{"formula": "gaseous HfF4(NCMe)", "case": "name: (acetonitrile)tetrafluorohafnium", "xc": "ωB97M-V//ωB97X-D3(BJ)", "root-mean-square (RMS) radius of the orbital occupied by the extra electron in the geometry-optimized anion [Å]": 1.8}
{"formula": "gaseous GaMe2Cl", "case": "name: chlorodimethylgallium", "xc": "ωB97M-V//ωB97X-D3(BJ)", "root-mean-square (RMS) radius of the orbital occupied by the extra electron in the geometry-optimized anion [Å]": 2.2}